{"formula": "the gas-phase ion-pair formation e⁻ + TaI4 → TaI3⁺ + I⁻ + e⁻", "xc": "CCSD(T)//ωB97X-D3(BJ)", "remark": "not checked against measurements", "thermodynamic threshold energy at 0 K [eV]": 7.03}
{"formula": "m-zirconia", "case": "Si-for-Zr substitution, total magnetization (μB): 1 for q = -1, 0 for q = -2", "xc": "HISS", "remark": "this method missed its lab check", "(-/2-) charge transition level above the VBM [eV]": 5.68, "(-/2-) charge transition level below the CBM [eV]": 0.46}
{"formula": "bare TiN(100)", "case": "reaction RuCp2 → C10H9Ru* + H* (by C-H scission, with the H going to the surface's N; RuCp2 = bis(cyclopentadienyl)ruthenium) at a full inhibitor layer of acetic acid (bound by AcOH → C2H3O2* + ½ H2; 5.6 per nm²), less one molecule per cell,, 1.78 nm² cell, gas at 10 Pa", "xc": "transition-state theory on rev-vdW-DF2//r²SCAN+rVV10", "remark": "not checked against measurements; with estimated vibrations", "lg(k/s⁻¹) for the reaction starting from the adsorbed state, 250 °C": -3.9}
{"formula": "an O vacancy with added 2 Cl near the interface of amorphous SiO2 on amorphous InGaZnO4 (model 2)", "case": "1.2 Å into the amorphous InGaZnO4 from interface 1", "xc": "DFT (r2SCAN)", "remark": "one site in one model; the defect moves or rebonds away from this site; a nearby site is lower; a lower structure may be missing; includes a wider rearrangement of the stack; not checked against measurements", "passivation reaction energy referenced to Cl2 molecules, with the Fermi level at mid-gap of amorphous InGaZnO4 (negative = exothermic) [eV]": -1.85, "passivation energy by reaction with 2 HCl molecules and release of H2, negative if exothermic, Fermi level at midgap of amorphous InGaZnO4 [eV]": 0.08}
{"formula": "tricarbonyl(1,3-cyclohexadiene)ruthenium adsorbed on α-cristobalite SiO2(101) with 2.4 OSiMe3 and 2.4 OH per nm²", "case": "coverage 0.61 per nm², intact", "xc": "r²SCAN+rVV10", "remark": "distant slab atoms move, so it may depend on the cell's size; one of several forms of this termination", "slab deformation energy [eV]": 0.03, "adsorbate deformation energy [eV]": 0.01, "interaction energy between the distorted adsorbate and distorted surface [eV]": -0.60, "nonlocal dispersion component of E_ads [eV]": -0.44}
{"formula": "Mo", "sg": "Im-3m", "case": "free-standing 1.12 nm thick (110) film, 5 atomic layers, with 7.1 H atoms/nm² adsorbed in an ordered layer on the top face", "xc": "PBEsol on rescaled r²SCAN geometries", "remark": "not checked against measurements", "surface binding energy per adsorbed H atom with respect to ½ H2 (negative if favourable, not ZPE-corrected) [eV]": -0.88}
{"formula": "otherwise H-terminated GaN(0001)-(2×2) with N adatoms", "case": "reaction SiH3* + H* → SiH4(g) (recombinative desorption) at an adatom and the nearest rest atom (N-SiH3 and Ga-H), surface cell area 1.05 nm²", "xc": "RPBE//r²SCAN+rVV10", "remark": "r2SCAN+rVV10 missed its lab check on barriers", "Ea [eV]": 2.77, "barrier for the back reaction of the adsorbed products [eV]": 0.02, "overall activation energy, largest rise from any state to a later one, with desorption included [eV]": 2.77}
{"formula": "rhodium (Rh)", "sg": "Fm-3m", "case": "free-standing (111) nanofilm (thickness 0.22 nm), 1 monolayer, 300 K, transport along [1-21]", "xc": "PBEsol on rescaled r²SCAN geometries", "remark": "not checked against measurements", "G_ball/W (ΔEF = -0.2 eV) [G₀/nm]": 9.43, "G_ball/W (ΔEF = -0.1 eV) [G₀/nm]": 9.39, "G_ball/W (ΔEF = +0.1 eV) [G₀/nm]": 9.51, "G_ball/W (ΔEF = +0.2 eV) [G₀/nm]": 8.89}